First-principles data

trigonal Rb4TiPtBr12 in P-3m1, #164, -1.6% biaxial strain parallel to (0001) by GGA-PBEsol -> computed band gap 1.22 eV
trigonal Al2NP in P3m1, #156, +1% biaxial strain parallel to (0001) by r²SCAN -> computed band gap 0.00 eV
trigonal Hf2ZrS6 in P-3m1, #164, uniaxially strained by +1.5% along [1-100] by HSE06@PBE -> computed band gap 1.70 eV
Au4InBi in R3, on the lattice of Au4InSn by GGA-PBE -> computed band gap 0.00 eV
orthorhombic MoWO6 in Amm2, #38, +0.8% biaxial strain parallel to (001) by GGA-PBEsol (remark: doubtful) -> computed band gap 1.23 eV
CdI2-type magnesium diiodide, -2% biaxial strain parallel to (0001) by r2SCAN+D3(BJ) -> computed band gap 4.10 eV
triclinic H12CuGeN2O6 in P-1, #2, at the lattice parameters of H12CuSnN2O6 by rev-vdW-DF2 -> computed band gap 0.70 eV
rhombohedral Ag2TaSbO6 in R-3, #148, shear strain of +1.8% between the [1-100] and [0001] directions by GGA-PBEsol -> computed band gap 1.36 eV
Pb3BrI5 in P3m1 by LDA -> computed band gap 1.86 eV
orthorhombic germanium(II) fluoride (GeF2) in Pnma, #62 by HSE06@PBE -> computed band gap 5.24 eV
MgO in Fm-3m by GW (G₀W₀@PBE) -> computed band gap 6.88 eV; vs observed: band gap 7.8 eV (direct)
In4Se3S, two-dimensional structure by r²SCAN -> computed band gap 2.00 eV